Formula & Space group & System & Theory & Remark & d(Nb–N) of the most stretched bond at shear strain γ = 0% [angstrom] & d(Nb–N) of the most stretched bond at shear strain γ = 1.4% [angstrom] & d(Nb–N) of the most stretched bond at shear strain γ = 3.5% [angstrom] & d(Nb–N) of the most stretched bond at shear strain γ = 7% [angstrom] & d(Nb–N) of the most stretched bond at shear strain γ = 10.5% [angstrom] & d(Nb–N) of the most stretched bond at shear strain γ = 14% [angstrom] \\
\hline
NbN & Fm-3m & constant hydrostatic P = −2 GPa, (110)[1-10] shear, other σ_ij relaxed, stress and strain referenced to the state under P alone & r²SCAN & in r2SCAN the structure is unstable, or nearly so, even before it's strained & 2.210 & 2.226 & 2.252 & 2.299 & 2.353 & 2.413 \\